Computed values

[PBEsol ΔSCF on r2SCAN+rVV10 geometries] OH/H-terminated Si0.5Ge0.5(100) (OH on Si and H on Ge of each dimer, alternating sides along the row), O atom (in C5H13AlO; bonded to C and Al, and to Si of the surface) of reacted AlMe2(OiPr) (turned into C5H14AlO2 (with OH from the slab, on Si)), adsorbed at a surface density of 0.82 × 10¹⁴ per cm² (remark: not checked against measurements; one random arrangement of the alloy; other products may be lower): O 1s CLS vs. the central O of C–O–Al in gaseous Me2AlOiPr = 0.07 eV
[r2SCAN ΔSCF] amorphous InGaO_x (In/Ga = 2/1), O atom (neighbours Ga at 1.83 Å (which has 4 O), In at 2.10 Å (6 O), In at 2.40 Å (5 O); 2.37 Å from the defect) at interstitial H (charge -1; as H on metal; nearest metals In at 1.9 Å, In at 2.0 Å, In at 2.3 Å, Ga at 3.2 Å and In at 3.3 Å) (remark: not checked against measurements; a learned potential made the glass; usually not the lowest form at this charge; without the cell's charged background, about 0.2 eV higher per unit of positive charge): XPS chemical shift ΔEb of the O 1s level relative to its mean in the defect-free film = -0.73 eV
[LAK on r2SCAN geometries] amorphous InZnO_x (In/Zn = 2/1), O atom (bonded to 1 In and 3 Zn; 3.11 Å from the defect) at an O vacancy holding one H (charge -1; as H on metal; the missing O was bonded to 2 In and 2 Zn; nearest metals Zn at 1.8 Å, In at 1.8 Å, Zn at 2.3 Å, In at 2.3 Å and Zn at 3.3 Å) (remark: such values missed their lab check; a learned potential made the glass; the structure isn't a minimum in HSE06; it may ionize in a larger cell; metals trap two of the electrons, and in HSE06 such forms are almost never as stable as charge +1): ¹⁷O quadrupole coupling constant (C_Q) = 1.22 MHz
[DFT-r2SCAN] amorphous In-Ga-Zn-O (In:Ga:Zn = 2:3:1), O atom (bonded to 1 In and 2 Ga; 3.31 Å from the defect) at interstitial H (charge +1; as a hydroxyl; nearest metals Ga at 2.5 Å, In at 2.6 Å, Zn at 2.7 Å, In at 2.8 Å and Ga at 2.8 Å) (remark: not checked against measurements; a learned potential made the glass; without the cell's charged background, about 0.2 eV higher per unit of positive charge; with the core hole its sign may differ): initial-state contribution to the O 1s binding energy shift from the average over O atoms in the defect-free film = 0.21 eV, O 1s binding energy shift without final-state effects, relative to the same atom in the absence of the defect = -0.04 eV
[DFT-r2SCAN] amorphous InGaZnO4 (cooled at 270 K/ps), Zn atom (bonded to 4 O; 3.52 Å from the defect) at an O vacancy with one H 4.6 Å away (charge +1; as H on metal; the missing O was bonded to 1 In and 3 Zn; the metals nearest to the vacant site are Zn at 1.9 Å, Zn at 2.3 Å, In at 2.6 Å, Zn at 2.9 Å and Ga at 3.2 Å) (remark: not checked against measurements; a learned potential made the glass; includes a lasting rearrangement of the glass; without the cell's charged background, about 0.2 eV higher per unit of positive charge; with the core hole its sign may differ): initial-state contribution to the Zn 1s binding energy shift from the average over Zn atoms in the defect-free film = -0.42 eV, Zn 1s binding energy shift without final-state effects, relative to the same atom in the absence of the defect = -0.16 eV
[ωB97M-V//r2SCAN+rVV10] InMe3 adsorbed on bare α-Al2O3(1-102), 0.82 intact molecules per nm² (remark: not checked against measurements): adsorption energy, negative when adsorption is favourable = -1.84 eV
[rev-vdW-DF2] the reaction Mo((CH3)3CN)2(N(CH3)2)2* → Mo((CH3)3CN)2(CH3NCH2)(N(CH3)2)* + H* on Mo(110) precovered with 4.6 CO per nm², 1.75 nm² cell (remark: this method missed its lab check on clean surfaces' barriers; any barrier to entering the layer is left out): transition-state level on the energy profile, with the gas-phase reactant as zero = -4.25 eV
[DD-PBE0 on HSE06 geometries] 4H-silicon carbide, complex formed by a Si antisite on the C site and a Ti atom occupying a Si lattice site, 4H polytype, charge +3, spin 1/2, on the quasi-cubic site of C and the quasi-cubic site of Si, about Cs symmetry, nucleus: Si with 4 C at 1.85 to 1.92 Å, 2.81 Å from the atom with the most spin, mean of 2 alike (remark: the ground state is unsure; the isotropic part lacks core polarization): ²⁹Si a_iso = -10.8 MHz, b(²⁹Si) (A∥ = a + 2b) = -0.38 MHz
[DFT (LDA)] zinc blende Zn0.67Mg0.33O with S on 8.33% of the anion sites, stress-free, one quasi-random Zn32Mg16O44S4 cell (remark: not checked against measurements): a lattice parameter = 4.561 Å
[DFT-HSE06] bixbyite indium oxide (Ia-3), Rh atom occupying an In lattice site, In site with 6 O ligands, mean bond length 2.18 Å, net spin moment 1 μB when the charge is +1 and 0 μB when it is 0 (remark: such energies were too low in their lab check): Eem for electron capture at q = +1 (vertical, if radiative) = 0.51 eV, E_abs for electron photoemission to the conduction band from q = 0 (vertical) = 1.86 eV
[r2SCAN+rVV10] H-terminated 3C-SiC(001)-(2×1), reaction Cl(g) + H* → HCl(g) (abstraction by a radical) at a surface Si atom, 1.52 nm² supercell (remark: this method missed its lab check on barriers; no saddle was found; the barrier from the intact adsorbed state is unknown; the path is probably at a poor site): activation barrier relative to the start of the reaction pathway = 0.00 eV, overall reaction barrier, maximum energy rise from any state to a subsequent state, including product desorption = 0.24 eV
[PBEsol on HSE06 geometries] rutile tin dioxide (P4_2/mnm), complex formed by a F atom occupying an O lattice site and a Ga atom occupying a Sn lattice site, q = +1, S = 1/2, approximate Cs symmetry: sum of F atomic spin populations = 0.00 electrons, sum of Ga atomic spin populations = -0.01 electrons, sum of O atomic spin populations = 1.03 electrons, sum of Sn atomic spin populations = -0.03 electrons
[binary-encounter-Bethe (BEB) theory on G0W0 levels//ωB97X-D3(BJ)] gaseous IrCp(vtms)(CO), name: carbonyl(cyclopentadienyl)(vinyltrimethylsilane)iridium (remark: not checked against measurements): σ_ion (total, electron impact, 50 eV) = 39.6 Å², σ_ion (total, electron impact, 70 eV) = 41.4 Å², σ_ion (total, electron impact, 100 eV) = 39.9 Å², σ_ion (total, electron impact, 200 eV) = 31.4 Å², σ_ion (total, electron impact, 500 eV) = 18.3 Å², σ_ion (total, electron impact, 1000 eV) = 11.1 Å²
[r2SCAN+rVV10] surface-fluorinated monoclinic HfO2(-111) (F coverage: 18.3 atoms/nm²), reaction HfBr* + F* + SiBr4(g) → HfBr2* + SiFBr3(g) at a top Hf atom (originally bonded to 6 F; already out on the surface, 6.3 Å from its lattice site), for a reconstructed variant of the surface, lateral cell area 1.31 nm² (remark: not checked against measurements; the surface has many rebuilt forms, and lower ones may exist; the surface is metastable, as it has a lower form): reaction energy of ligand uptake = -0.28 eV
[collision-limit rate theory on CCSD(T)//ωB97X-D3(BJ)] the gas-phase protolysis RhCl(CO)2 + PH3 → Rh(PH2)(CO)2 + HCl (remark: the same calculation in ωB97M-V missed its lab check on rates; no saddle was found, and the real rate may be far lower; the pair may be trapped as a complex): common logarithm of an upper bound on the second-order rate coefficient in cm³ molecule⁻¹ s⁻¹ at 100 °C in the infinite-pressure limit = -14.8, common logarithm of an upper bound on the second-order rate coefficient in cm³ molecule⁻¹ s⁻¹ at 200 °C in the infinite-pressure limit = -13.7, common logarithm of an upper bound on the second-order rate coefficient in cm³ molecule⁻¹ s⁻¹ at 300 °C in the infinite-pressure limit = -12.9, common logarithm of an upper bound on the second-order rate coefficient in cm³ molecule⁻¹ s⁻¹ at 400 °C in the infinite-pressure limit = -12.3
[harmonic transition-state theory on r2SCAN+rVV10//rev-vdW-DF2] the reaction Si2H6* → 2 SiH3* on Si-terminated NbSi2(10-12) precovered with 7.8 CH3O per nm², 1.53 nm² cell (remark: the same calculation in rev-vdW-DF2 missed its lab check on clean surfaces' barriers; the surface itself rearranges; the layer rearranges into a higher form than its reference, and a lower one may exist; the barrier may be too low, as DFT didn't follow the whole path): lg(k_rev/s⁻¹) at 300 °C, site-normalised, unit coverages = -10.2
[ωB97M-V/SMD//B3LYP-D4] the aqueous cleavage of the Si-O bond of SiF3-OSiF3 (a cluster model of SiO2) by HF2⁻, 3 further explicit waters, etchant at 1 mol/L, associative path (remark: this method missed its lab check; the change with temperature is unreliable; rough, as its top isn't a saddle): overall free-energy barrier ΔG‡ (80 °C, largest climb from the reactants or any earlier minimum) = 31.1 kJ mol⁻¹, log10 of the reaction rate per bond in 1/s from the Eyring equation at 80 °C with 1 M etchant = 8.3
[RPBE ΔSCF on r2SCAN+rVV10 geometries] pristine Ru(0001), C atom (in C13H17HfO; bonded to H, 2 C and Hf; one of 6 alike) of reacted Hf(MeCp)2Me(OMe) (split into C13H17HfO (on Ru) and CH3 (on Ru)), adsorbed at a surface density of 0.63 × 10¹⁴ per cm² (remark: not checked against measurements; other products may be lower; a charge-transfer final state, so the main line may lie higher): core-level C 1s binding-energy shift (relative to C bonded to H, 2 C and Hf in gaseous Hf(MeCp)2Me(OMe), a weighted mean over 8 such atoms, after adding the adsorbate-free surface's work function) = -0.24 eV
[DFT-r2SCAN] amorphous GaZnO_x (Ga/Zn = 2/1), O atom (bonded to 3 Ga; 3.71 Å from the defect) at interstitial H (charge -1; as H on metal; nearest metals Ga at 1.7 Å, Ga at 1.8 Å, Zn at 2.7 Å, Zn at 3.0 Å and Ga at 3.1 Å) (remark: such values missed their lab check; a learned potential made the glass; usually not the lowest form at this charge): ¹⁷O quadrupole coupling constant (C_Q) = 5.14 MHz, quadrupole asymmetry parameter η = 0.32
[rev-vdW-DF2] reaction TiCpCl3* → Ti(cyclo[CCHCHCHCH])Cl3* + H* on Al-terminated γ-TiAl(110) precovered with 7.3 CH3 per nm², supercell area of 1.37 nm² (remark: this method missed its lab check on clean surfaces' barriers; the barrier may be too high, as the path starts above the reactants' lowest state; the surface itself rearranges; counts from the reactant's rearranged layer; the top may be too high, as its layer is in a higher form than the reactant's; a lower path, on which other bonds change too, may exist): transition-state level on the energy profile, with the gas-phase reactant as zero = 1.70 eV, ΔETS relative to the clean surface (gas-phase reference for both) = 1.58 eV
[DFT-r2SCAN] VSi2 (vanadium disilicide) (P6_222), C bound to the Si vacancy, C coordinated by 5 Si and 5 V: energy quantum of the softest of the three localised carbon vibrations with the host held fixed = 21 meV, second-lowest of the three local vibrational mode energies of C (host atoms fixed) = 28 meV, ħω_max of the three C modes (fixed host) = 33 meV
[r2SCAN ΔSCF] amorphous InGaO_x (In/Ga = 1/2), O atom (of a hydroxyl; neighbours Ga at 1.96 Å (which has 5 O), In at 2.18 Å (6 O), In at 2.60 Å (4 O); H at 0.979 Å; 0.98 Å from the defect) at interstitial H (charge -1; as a hydroxyl; nearest metals Ga at 2.5 Å, In at 2.7 Å, Ga at 3.1 Å, In at 3.2 Å and Ga at 3.2 Å) (remark: a learned potential made the glass; the structure isn't a minimum in HSE06; metals trap two of the electrons, and in HSE06 such forms are almost never as stable as charge +1; includes a lasting rearrangement of the glass; without the cell's charged background, about 0.2 eV higher per unit of positive charge): XPS chemical shift ΔEb of the O 1s level relative to its mean in the defect-free film = 0.75 eV
[BEEF-vdW on rescaled rev-vdW-DF2 geometries] diffusion of H toward the bulk at the stepped Rh(211) surface, most weakly bound H adatom at a coverage of 15.5 atoms/nm² (11 per cell), the rest remaining adsorbed, from its most stable surface site to its most stable subsurface site within 2.15 Å of the surface (remark: not checked against measurements): Ea (overall, without ZPE) = 0.64 eV
[DFT-r2SCAN] ordinary Si-Si bond with an additional hydrogen atom close to the interface between SiO2 and fully relaxed Si0.5Ge0.5(001), Si0.5Ge0.5 side of interface 2, d = 0.7 Å (remark: one site in one model; not checked against measurements): hydrogen binding energy relative to the interstitial 8.6 Å inside Si0.5Ge0.5, with the Fermi level at the valence band maximum of Si0.5Ge0.5 (positive if bound) = 0.56 eV, H trapping energy relative to the H interstitial 8.6 Å into Si0.5Ge0.5 (positive = bound), EF at the gap center of Si0.5Ge0.5 = 0.33 eV